crystal & space group & theory & PBEsol coefficient of linear thermal expansion (CLTE) at 300 K, averaged over the three axes [10⁻⁶/K] & mean linear CTE (300–1000 K, PBEsol) [10⁻⁶/K] & Grüneisen γ (PBEsol, 300 K) & thermal pressure coefficient αK_T at 300 K (PBEsol) [MPa/K] \\
\hline
ZnP2 & #33 & PBEsol, quasi-harmonic to first order & 6.7 & 7.7 & 0.84 & 1.53 \\